DFT results

We ran DFT-r2SCAN on HfSc5Ru8In2 in P2/m, monoclinic and found that its Debye characteristic temperature from elastic data is 373.3 K. We ran HSEsol on NbS in P-6m2, hexagonal (-2% (10-10) biaxial strain) and found that its D(E) averaged from about 0.2 eV below to about 0.2 eV above E_F is 0.464 states/eV per atom, its avg. Fermi velocity v_F is 7.207 10⁵ m/s, its E_strained − E_unstrained is 15.53 meV atom⁻¹ and its average in-plane normal stress (+ tensile, − compressive) is -8.710 GPa. When XeC2O4F2 in C2/m, monoclinic is calculated with DFT (LDA), the electron effective mass m* is 1.67 m_0. When Co6ZnGe in P4/mmm (spins ferromagnetic) is calculated with mTASK, the net magnetic moment μ is 1.36 μB per atom. When Pb2SnS2Te in P3m1 is calculated with DFT-r2SCAN (remark: doubtful), the hole eff. mass (directional harmonic avg.) is 0.114 m_0. When CaGa2Te4 in P-42m, tetragonal is calculated with DFT-PBEsol, the imaginary part of the refractive index at 193 nm is 2.163. We ran EAM (force field) on Fe6CoNi5 in P2/m, monoclinic (pressurized to 6 GPa) and found that its volume is 10.9 Å³/atom. When Zr4FeNiAs2 in Pm, monoclinic is calculated with DFT (LDA), the D(E) averaged from about 0.2 eV below to about 0.2 eV above E_F is 0.816 states/eV per atom.